Within GGA-PBEsol, WC-type MoP (biaxial ε_∥ = +1%, (0001) plane) is found to have an electron-phonon resistivity at 300 K of 10.6 uOhm cm.
CuSnP2 [#122] was studied in PET-MAD-S 1.6 (machine-learned potential), where its arithmetic mean of the Voigt and Reuss shear moduli equals 19.81 GPa, its E_VRH equals 54.67 GPa, its elastic modulus C11 equals 89.96 GPa, its elastic modulus C12 equals 70.27 GPa, its elastic modulus C13 equals 66.68 GPa and its elastic modulus C33 equals 95.72 GPa.
BrCl [#63] (biaxial ε_∥ = -1%, (100) plane) was studied in r2SCAN meta-GGA, where its calculated min. direct gap equals 2.312 eV.
Within GGA-PBEsol, ordered Hf0.5Ti0.5IrAuGa [#115] is found to have a K_0 of 184 GPa.